First-principles data

Formula  Case  Theory  Remark  ZPE(products) − ZPE(free reactant molecule) − ZPE(empty glass) [eV]
a-Hf₂Si₂O₅N₂  reaction Hf-O + H2 → Hf-H + H-O of one molecule with one Hf-O bond, at one representative 2.11 Å Hf–O bond, attacked Hf coordinated by 4 O and 2 N, leaving O by 1 Si and 2 Hf at 97° and 100° to that bond  r2SCAN+rVV10  a learned potential made the glass; other bonds change too; the search may have missed a lower form  0.28